DFT results

tetragonal AlGa2TlAs4 (I-4, tetragonal) by HSE06 → volume 25 Å³/atom
orthorhombic Be3MgSe4 (Amm2, orthorhombic) by r²SCAN+rVV10 → energy of formation -1.0 eV/atom
triclinic Ga2Ni4CuSr4NaTe4O24 (P-1, triclinic) by r²SCAN+U → density 5.28 g/cm³, energy above competing phases 53 meV/atom, states at Fermi level 0.02 per eV per atom
monoclinic Al3CdSiN5 (P2_1, monoclinic) by HSE06 → computed band gap 4.0 eV
Li2Bi4I (R-3m) by r²SCAN+rVV10 → volume 31 Å³/atom
orthorhombic ScCeLaPN5 (Fmmm, orthorhombic) by r2SCAN → bulk modulus 173 GPa
rhombohedral Re2Ti3C4 (R-3m, rhombohedral) by r2SCAN → bulk modulus 300 GPa
monoclinic ordered Mg0.75Zn0.25In2S4 (Pm, monoclinic) by r²SCAN+rVV10 → binding energy of a hydrogen-like donor 15.5 meV, orbital radius of a hydrogen-like donor 36.9 Å, static permittivity that screens a point charge 12.6
tetragonal Pt2Mn9B8 (I-4m2, tetragonal) by r2SCAN → density 8.86 g/cm³, energy above competing phases 39 meV/atom, cohesive energy 5.20 eV/atom, states at Fermi level 0.25 per eV per atom
monoclinic VKRbSeO5F (P2_1/c, monoclinic) by r2SCAN → energy of formation -2.1 eV/atom
monoclinic Zr5LaN8 (P2_1/m, monoclinic) by r2SCAN → volume 13 Å³/atom
trigonal Nd6La13O28 (P-3m1, trigonal) by r²SCAN, for its lowest face → surface energy 0.34 J/m², work function 2.87 eV
orthorhombic W17MnS36 (Amm2, orthorhombic) by r²SCAN+rVV10 → volume 18 Å³/atom
cubic Sc8ON7 (Fm-3m, cubic) by r2SCAN → computed band gap 0.0 eV
MgBe2(PO4)2 (R3) by HSE06 → computed band gap 7.6 eV
triclinic Zr16N17(104) (P-1, triclinic) by r2SCAN (remark: on (104), O next to Zr, H to N and Zr) → barrier to splitting adsorbed H2O in r2SCAN 0.09 eV, transition-state energy for splitting H2O in r2SCAN -0.86 eV